Simulation summary

the reaction CH3CH2I* → CH2CH2I* + H* on Ru(0001) precovered with 1.3 dmpd per nm², 1.59 nm² cell, dmpd: 2,4-dimethylpentadienyl by r²SCAN+rVV10//rev-vdW-DF2 (remark: the same calculation in rev-vdW-DF2 missed its lab check on clean surfaces' barriers; the saddle is mainly another motion than the bond's breaking; a reactant or product has no intact minimum; the clean surface's cell may differ in width; the clean surface's value is doubtful; further bonds break past the saddle) -> transition-state destabilisation relative to the clean surface, both energies referenced to the gas (positive = less stable) 0.21 eV
the reaction Rh(EtCp)(cod)* → Rh(cyclo[CH2CH2CHCHCH2CHCHCH])(EtCp)* + H* on Rh(111) precovered with 5.7 NH per nm², 1.57 nm² cell, cod: 1,5-cyclooctadiene by r²SCAN+rVV10//rev-vdW-DF2 (remark: the same calculation in rev-vdW-DF2 missed its lab check on clean surfaces' barriers; the slab's lower magnetic state isn't used; it binds differently on the clean surface) -> transition-state destabilisation relative to the clean surface, both energies referenced to the gas (positive = less stable) 1.00 eV
the reaction Mo(acac)3* + O* → Mo(acac)2* + CH3C(O)2CHC(CH3)O* on Mo(110) precovered with 6.8 O per nm², 1.75 nm² cell, acac: acetylacetonate by optB88-vdW//rev-vdW-DF2 (remark: the same calculation in rev-vdW-DF2 missed its lab check on clean surfaces' barriers; a lower path, on which other bonds change too, may exist; the clean surface's cell may differ in width; the clean surface's value is doubtful) -> transition-state destabilisation relative to the clean surface, both energies referenced to the gas (positive = less stable) 1.85 eV
decomposition of CH<sub>3</sub>CH(CH<sub>3</sub>)OH* to CH<sub>3</sub>CH(CH<sub>2</sub>)OH* + H* over Ir(111) in the presence of coadsorbed cyclopentadienyl (Cp) at 1.9 nm⁻², slab area 1.61 × 10⁻¹⁴ cm² per cell by r²SCAN+rVV10//rev-vdW-DF2 (remark: the same calculation in rev-vdW-DF2 missed its lab check on clean surfaces' barriers; the layer has a lower arrangement that the search missed; it binds differently on the clean surface; the clean surface's cell may differ in width) -> transition-state destabilisation relative to the clean surface, both energies referenced to the gas (positive = less stable) 0.36 eV